Computed values

A neutral zinc-on-magnesium antisite defect (ZnMg) (next to 7 Mg, 1 Y and 6 Zn) in Mg7YZn5 (space group Cm, No. 8) (26-atom cell, from the pure elements) was studied in PBEsol, where its E_form equals 0.15 eV. Ca2Pd3Bi (space group R-3m, No. 166) was studied in rev-vdW-DF2, where its C33 equals 119.9 GPa, its C44 equals 20.55 GPa and its isotropic Poisson ratio (VRH) equals 0.342. the Ti2ZnSn(100) surface (space group I4/mmm, No. 139) (4.0 Å film) was studied in PBEsol+DMFT, where its maximum dynamically screened moment of a d shell in the paramagnetic state equals 0.824 Bohr magnetons, its largest instantaneous d-shell magnetic moment equals 1.833 Bohr magnetons and its quasi-particle mass in units of the bare band mass equals 1.948. MgPd2In (space group P4/mmm, No. 123) was studied in HSE06, where its calculated energy band gap equals 0.00 eV. Mn2ZnC (space group R-3m, No. 166) was studied in PBEsol, where its bulk modulus K equals 164 GPa. the MnMoP2(11-20) surface (space group P63/mmc, No. 194) (4.8 Å film) was studied in PBEsol, where its work function equals 4.77 eV. A two-dimensional structure of ordered MoS0.5Se0.5Te (space group C2/m, No. 12) (2 layers) was studied in PET-MAD-S 1.6+D3(BJ) (machine-learned potential), where its cleavage energy equals 0.45 J/m^2. Within PBEsol, TiRuP (space group P-62m, No. 189) is found to have a cell volume per atom of 13.4 Å³ per atom. The neutral antimony vacancy (VSb) in ordered InAs0.75Sb0.25 (space group I-42m, No. 121) (32-atom cell, from the pure elements) was studied in r2SCAN, where its E_form equals 2.71 eV. the ordered Mg0.5Zn0.5S(010) surface (space group Pmc21, No. 26) (13.5 Å film) was studied in r2SCAN, where its calculated energy band gap equals 3.27 eV. Within N12, copper on the zinc site (CuZn) in BaIrZnIn (space group R3m, No. 160) (1 in 8) (remark: doubtful: it includes the strain energy of another functional's geometry) is found to have a ΔE_sub of 0.52 eV. Within HISS, the (101) surface of CuAl5 (space group P4/mmm) (5.4 Å film) (remark: doubtful: it includes the strain energy of another functional's geometry) is found to have a surface energy γ of 1.09 J/m^2.